formula & space group & functional & volume [Å³/atom] \\
\hline
rubidium lead trichloride & Pnma & DFT-PBEsol & 32.6 \\